{"compound": "MoAg", "space_group": "Pm-3m", "method": "MACE-MPA-0 (machine-learned potential)", "relative energy vs. the Pmma polymorph [meV atom⁻¹]": 490.3}